the Sc-Ag-Ga compound Sc₂AgGa (space group #225) was studied in DFT (r2SCAN), where its mean Bader basin volume (Sc) equals 12.1 Å³, its mean Bader basin volume (Ag) equals 26.3 Å³ and its mean Bader basin volume (Ga) equals 27.1 Å³.
Within r2SCAN+rVV10, C₁₅H₁₃FN₂S (space group #2) is found to have a mean Bader basin volume (C) of 10.2 Å³, a mean Bader basin volume (H) of 6.5 Å³, a mean Bader basin volume (N) of 13.1 Å³, a mean Bader basin volume (S) of 25.3 Å³ and a mean Bader basin volume (F) of 16.5 Å³.
the Ba-Mg-Ag-Ga compound Ba₂MgAg₃Ga₄ (space group #115) was studied in DFT (r2SCAN), where its mean Bader basin volume (Ba) equals 27.2 Å³, its mean Bader basin volume (Mg) equals 8.6 Å³, its mean Bader basin volume (Ag) equals 25.6 Å³ and its mean Bader basin volume (Ga) equals 25.0 Å³.
C15H8Co2MoO8 (space group P-1) was studied in r2SCAN+rVV10, where its mean Bader basin volume (Co) equals 10.5 Å³, its mean Bader basin volume (Mo) equals 13.0 Å³, its mean Bader basin volume (H) equals 6.4 Å³, its mean Bader basin volume (C) equals 10.2 Å³ and its mean Bader basin volume (O) equals 19.2 Å³.
La(SeO₃)Cl (space group #62) was studied in DFT (r2SCAN), where its mean Bader basin volume (La) equals 19.3 Å³, its mean Bader basin volume (Se) equals 17.4 Å³, its mean Bader basin volume (Cl) equals 36.9 Å³ and its mean Bader basin volume (O) equals 17.6 Å³.
Within DFT (r2SCAN), Sc3Pd2PtIn3 (space group P-62m) is found to have a mean Bader basin volume (Sc) of 11.8 Å³, a mean Bader basin volume (Pd) of 25.6 Å³, a mean Bader basin volume (Pt) of 24.4 Å³ and a mean Bader basin volume (In) of 21.5 Å³.
Within r2SCAN+rVV10, C₁₄H₁₆CuF₆N₈O₆S₂ (space group #2) is found to have a mean Bader basin volume (F) of 14.8 Å³.
Y₂SiS₅ (space group #14) was studied in DFT (r2SCAN), where its mean Bader basin volume (Y) equals 14.8 Å³, its mean Bader basin volume (Si) equals 5.5 Å³ and its mean Bader basin volume (S) equals 26.8 Å³.
BaAs (space group C2/m) was studied in r2SCAN+rVV10, where its mean Bader basin volume (Ba) equals 28.9 Å³ and its mean Bader basin volume (As) equals 37.0 Å³.
Within r2SCAN+rVV10, C₂H₁₀N₂OS₃W (space group #14) is found to have a mean Bader basin volume (N) of 12.7 Å³, a mean Bader basin volume (H) of 4.0 Å³, a mean Bader basin volume (W) of 14.3 Å³, a mean Bader basin volume (C) of 8.0 Å³, a mean Bader basin volume (O) of 17.8 Å³ and a mean Bader basin volume (S) of 33.8 Å³.
thallium cerium hafnium sulfide (Tl₃Ce₃HfS₈) (space group #166) was studied in r2SCAN+rVV10, where its mean Bader basin volume (Tl) equals 31.2 Å³, its mean Bader basin volume (Ce) equals 20.6 Å³, its mean Bader basin volume (Hf) equals 12.6 Å³ and its mean Bader basin volume (S) equals 30.9 Å³.
the Sr-Ca-Mg compound SrCa₂Mg (space group #123) was studied in DFT (r2SCAN), where its mean Bader basin volume (Sr) equals 34.6 Å³, its mean Bader basin volume (Ca) equals 34.0 Å³ and its mean Bader basin volume (Mg) equals 59.3 Å³.
TeSeO (space group #11) was studied in r2SCAN+rVV10, where its mean Bader basin volume (Te) equals 19.6 Å³, its mean Bader basin volume (Se) equals 29.5 Å³ and its mean Bader basin volume (O) equals 12.7 Å³.
barium strontium zinc germanide (BaSrZn₂Ge₂) (space group #164) was studied in DFT (r2SCAN), where its mean Bader basin volume (Ba) equals 28.6 Å³, its mean Bader basin volume (Sr) equals 20.1 Å³, its mean Bader basin volume (Zn) equals 21.2 Å³ and its mean Bader basin volume (Ge) equals 32.4 Å³.
Ag₂AsO₄ (space group #70) was studied in DFT (r2SCAN), where its mean Bader basin volume (Ag) equals 17.0 Å³, its mean Bader basin volume (As) equals 7.9 Å³ and its mean Bader basin volume (O) equals 13.2 Å³.
Within DFT (r2SCAN), Ba7Ti2Ta4O21 (space group R-3m) is found to have a mean Bader basin volume (Ba) of 21.4 Å³, a mean Bader basin volume (Ti) of 7.3 Å³, a mean Bader basin volume (Ta) of 9.3 Å³ and a mean Bader basin volume (O) of 13.1 Å³.
lanthanum rhodium tin germanide (La₂Rh₃SnGe₄) (space group #115) was studied in DFT (r2SCAN), where its mean Bader basin volume (La) equals 21.5 Å³, its mean Bader basin volume (Rh) equals 20.6 Å³, its mean Bader basin volume (Sn) equals 21.6 Å³ and its mean Bader basin volume (Ge) equals 17.8 Å³.
yttrium manganese indium sulfide (YMnInS₃) (space group #62) was studied in r2SCAN+rVV10, where its mean Bader basin volume (Y) equals 14.2 Å³, its mean Bader basin volume (Mn) equals 12.7 Å³, its mean Bader basin volume (In) equals 28.7 Å³ and its mean Bader basin volume (S) equals 30.7 Å³.
the La-Y-Bi compound LaY₃Bi₄ (space group #65) was studied in r2SCAN+rVV10, where its mean Bader basin volume (La) equals 24.1 Å³, its mean Bader basin volume (Y) equals 17.8 Å³ and its mean Bader basin volume (Bi) equals 45.5 Å³.
Within r2SCAN+rVV10, C₁₅H₁₆N₂O₃ (space group #2) is found to have a mean Bader basin volume (C) of 9.5 Å³, a mean Bader basin volume (H) of 6.4 Å³, a mean Bader basin volume (O) of 16.0 Å³ and a mean Bader basin volume (N) of 11.4 Å³.
Within DFT (r2SCAN), rubidium dysprosium erbium oxide (Rb₃Dy₂ErO₆) (space group #12) is found to have a mean Bader basin volume (Rb) of 22.7 Å³, a mean Bader basin volume (Dy) of 13.9 Å³, a mean Bader basin volume (Er) of 13.1 Å³ and a mean Bader basin volume (O) of 15.6 Å³.
Within DFT (r2SCAN), the Ca-Ag-Al compound Ca₃Ag₂Al (space group #123) is found to have a mean Bader basin volume (Ca) of 15.1 Å³, a mean Bader basin volume (Ag) of 34.4 Å³ and a mean Bader basin volume (Al) of 37.4 Å³.
bixbyite aluminum(III) oxide was studied in DFT (r2SCAN), where its mean Bader basin volume (Al) equals 3.3 Å³ and its mean Bader basin volume (O) equals 12.4 Å³.
Within DFT (r2SCAN), RbPaN2 (space group R-3m) is found to have a mean Bader basin volume (Rb) of 24.9 Å³, a mean Bader basin volume (Pa) of 17.6 Å³ and a mean Bader basin volume (N) of 16.6 Å³.